First-principles data

When a Ga atom (neighbours O at 1.81, 1.89 and 1.90 Å; H at 1.62 Å; nearest metal Zn at 3.05 Å; 1.62 Å from the defect) at an O vacancy holding one H (charge +1; as H on metal; the missing O was bonded to 2 Ga and 1 Zn; nearest metals Ga at 1.8 Å, Zn at 2.1 Å, Ga at 2.8 Å, Zn at 2.9 Å and Ga at 3.2 Å) in amorphous gallium zinc oxide with an atomic Ga:Zn ratio of 1:1 is calculated with HSE06 ΔSCF on r²SCAN geometries (remark: not checked against measurements; a learned potential made the glass; without the cell's charged background, about 0.2 eV higher per unit of positive charge), the Ga 2p XPS binding energy shift vs. the mean over Ga atoms in the defect-free film is 0.40 eV.